Calculated properties

Compound & Symmetry & Case & Method & Remark & Result \\
\hline
Ba3ZnO4 & R-3c, no. 167 & temperature: 300 K & r2SCAN & - & ω at 50% κph accumulation 44 cm-1; ω at 90% κph accumulation 157 cm-1 \\
Sc2Te5O13 & P-1 & - & r²SCAN+rVV10 & - & average phonon frequency of the Sc atoms 264 cm-1; average phonon frequency of the Te atoms 185 cm-1; average phonon frequency of the O atoms 416 cm-1 \\
La3Mn2Sb3O14 & R-3m & - & r²SCAN+U & - & V/N 13.4 Å³/atom \\
Sr2Ca2Bi2O & I4/mmm, no. 139 & conduction electrons & r²SCAN + SOC & The undoped crystal's own electrons and holes change the coefficient by 10 μV/K or more up to 10¹⁸ per cm³ at 900 K, and the second set's often at heavier doping and lower temperature too. Those values hang on the gap, and on giving electrons and holes the same relaxation time. r2SCAN usually makes a gap too narrow. HSE06 gives these bands a gap of 0.76 eV & Seebeck coefficient at 600 K and a carrier concentration of 1e+18 cm⁻³ -414 μV K⁻¹; Seebeck coefficient at 600 K and a carrier concentration of 1e+19 cm⁻³ -227 μV K⁻¹; Seebeck coefficient at 600 K and a carrier concentration of 1e+20 cm⁻³ -86 μV K⁻¹ \\